First-principles data

r2SCAN+rVV10 run on bare α-Al2O3(0001), surface O atom (bonded to 3 Al, and to Ga of the adsorbate; level with the adsorbate-free surface's top heavy atom; one of 3 alike) beside reacted GaMe3 (split into CH3Ga (on O) and 2 × CH3 (on Al)), coverage 0.73 per nm² (remark: other products may be lower) finished: shortest bond length O-Al = 1.87 Å, longest bond length O-Al = 2.03 Å, bond length O-Ga (to the adsorbate) = 1.96 Å